compound	system	functional	remark	mean length of the bonds involved in the stretch [angstrom]
SiO$_2$ (amorphous, surface OH: 4.1 nm⁻²)	band of the O-H stretch of weakly hydrogen-bonded OH bonded to Si (one mode per cell) at the reacting site after the step O-H* + SiH3(NiPr2) → O-SiH3* + HNiPr2, 1.5 nm² cell	DFT-PBEsol	one small patch, and a learned potential made the glass; the product may have lower forms	0.979